Formula & Symmetry & Case & Theory & Remark & E$_{surf}$ [J m-2] \\
\hline
Pt$_{3}$Sb$_{2}$ & Ibam & (110) slab, t$_{film}$ = 11.1 Å & PET-MAD-S 1.6 (machine-learned potential) & - & 1.38 \\
Nb3N2 & R-3c & (0001) surface, 10.3 Å film & DFT-LDA & doubtful: it includes the strain energy of another functional's geometry & 3.01 \\
Ag$_{3}$CsSe$_{2}$ & C2/m & (100) slab, t$_{film}$ = 22.8 Å & DFT-LDA & doubtful: it includes the strain energy of another functional's geometry & 0.53 \\
Cr$_{5}$Mo$_{4}$ & I4/mmm & (110) slab, t$_{film}$ = 12.6 Å & HSE06 hybrid DFT & doubtful: it includes the strain energy of another functional's geometry & 3.14 \\
SrCaCr2O8 & I-4m2 & (100) surface, 3.7 Å film & r²SCAN+rVV10 & - & 0.47 \\
Ni2AuSn4 & R-3m & (11-20) surface, 6.3 Å film & BEEF-vdW & doubtful: it includes the strain energy of another functional's geometry & 0.74 \\
Nb$_{3}$Zr$_{2}$Hf$_{2}$N$_{7}$ & C2/m & (100) slab, t$_{film}$ = 9.9 Å & HSE06 hybrid DFT & doubtful: it includes the strain energy of another functional's geometry & 2.13 \\
Au$_{4}$TiMg & P4/mmm & (110) slab, t$_{film}$ = 9.6 Å & r2SCAN meta-GGA & - & 1.09 \\